First-principles data

We ran r2SCAN+rVV10 on an isolated slab with 8 metal-atom layers built from bulk ferroelectric Pca21 ZrO2 in the (101) orientation (ε_biaxial = -1.5%, bare slab, polar axis ∥ [001], +/− faces defined by as-cut P) (remark: not checked against measurements; the film left that phase as it relaxed, and what it became depends on the search; the k-mesh can miss a band edge) and found that its ionization potential (IP) on the positive-polarization side is 6.16 eV, its ionisation energy at the polarisation's negative face is 6.15 eV, its electron affinity (positive polarization face) is 2.36 eV, its EA (negative polar face) is 2.35 eV and its theoretical E_gap (counting any surface states) is 3.80 eV. We ran r2SCAN+rVV10 on a Pbcn HfO2 (111) slab in vacuum (8 cation layers) (clean slab, indexed to a 4.9 × 5.7 × 5.2 Å bulk cell) (remark: the same calculation in HSE06 missed its lab check; the k-mesh can miss a band edge) and found that its average bulk-referenced IP of the two surfaces is 7.89 eV. We ran r2SCAN+rVV10 on a free-standing (001) film of 4 cation layers cut from tetragonal (P42/nmc) Hf0.5Zr0.5O2 (indexed on a 3.6 × 3.6 × 5.2 Å cell, Hf and Zr in alternate planes, with 2 × (O replaced by 2 F) on each face per 26 Å² cell) (remark: not checked against measurements; the film left that phase as it relaxed, and what it became depends on the search; the k-mesh can miss a band edge) and found that its energy from the valence band maximum to the vacuum level (average of both surfaces) is 8.60 eV, its electron affinity χ (two-surface average) is 3.75 eV and its theoretical E_gap (counting any surface states) is 4.85 eV.